Calculated properties

BaMgPd2Cd2 (space group P-3m1, no. 164), fixed BaMgPd2Zn2 cell by r2SCAN-L -> density of states N(E) averaged over approximately EF ± 0.2 eV 0.386 states/eV per atom
In5AlAs3Bi3 (space group P3m1, no. 156), uniaxial strain ε = -1% along [11-20] by r²SCAN -> unit cell dimension a 4.500 Å, lattice constant c 22.14 Å, volumetric mass density 6.255 g/cm³, mean nearest-neighbour distance 2.670 Å, shortest In–X distance (X in the first shell) 2.641 Å, d_max from In to its first coordination shell 2.918 Å
Nb2CuCS2 (space group P3m1), -1.5% biaxial strain in the (11-20) plane by r²SCAN -> mean atomic volume 14.4 Å³/atom
PdCuSb2 (space group P-3m1, no. 164) by PBEsol -> bulk modulus B 105 GPa
GeTe (space group R-3m, no. 166) by LDA -> heat of formation -0.06 eV atom⁻¹; vs expt.: GeTe (R3m): formation enthalpy = -33.5 kJ/mol
pyrochlore Lu2Ti2O7, +1% strain along [001], no Poisson relaxation by HSE06 -> calculated Eg^dir 4.321 eV
RbKCaSnO4 (space group P2/m, no. 10), biaxial ε∥ = -3%, (001) plane by HSE06 -> calculated Eg^dir 4.033 eV
SrCaO2 (space group P-4m2, no. 115) by r2SCAN+D4 -> ε(0) 6.8
FeAsS (space group P21/c), at 4.5 GPa by PBEsol -> shear modulus (VRH average) 138.1 GPa, Young's modulus E in the Hill approximation 332.0 GPa, Poisson's ratio from the Hill-averaged bulk and shear moduli 0.203, vL (polycrystal) 7.453 km/s, polycrystalline transverse sound velocity 4.552 km/s
Mg3Mn2HgTe6 (space group P3m1, no. 156) by r2SCAN+rVV10 (remark: not the ground state) -> magnetic moment per atom 0.83 μB/atom
RbB3S5 (space group P1, no. 1) by PBEsol -> calculated Eg^dir 2.448 eV
MgYScPt2 (space group I-4m2, no. 119) by HSE06 -> heat of formation -1.07 eV atom⁻¹
CuPtSb (space group F-43m, no. 216) by PBEsol (remark: doubtful: differences from other cells or methods may come from unequal k-meshes, smearings or other settings) -> bulk resistivity at room temperature 37.1 μΩ cm
BaS2 (space group I4/mmm, no. 139) by r2SCAN+D3(BJ) -> electron band mass 0.48 m0
Sc2S (space group P63/mmc, no. 194) by r²SCAN -> bulk resistivity at room temperature 71.0 μΩ cm
ZnSeSC2O6F6 (space group R3, no. 146) by HSE06+D3(BJ) -> calculated bandgap energy 6.20 eV
Be2TeO (space group Cm, no. 8) by LDA -> calculated bandgap energy 2.00 eV
Ti2Mn2Ru (space group R-3m, no. 166) by SCAN+rVV10 (remark: doubtful) -> heat of formation -0.22 eV atom⁻¹
AuInSe2 (space group P1, no. 1) by PET-OMAD-S (machine-learned potential) -> heat of formation -0.26 eV atom⁻¹
Ti3Pd (space group Pm-3n, no. 223) by PET-OMAD-S (machine-learned potential) -> bulk modulus B 133 GPa
W3Rh5 (space group Amm2), at 3 GPa by r²SCAN -> mean atomic volume 14.2 Å³/atom
TlGaS2 (space group I4/mcm, no. 140) by mBEEF -> mean atomic volume 27.0 Å³/atom
MgHfRuRh (space group F-43m) by LDA -> mean atomic volume 15.1 Å³/atom
AgInS2 (space group P-4m2, no. 115) by PET-OMat-S (machine-learned potential) -> heat of formation -0.44 eV atom⁻¹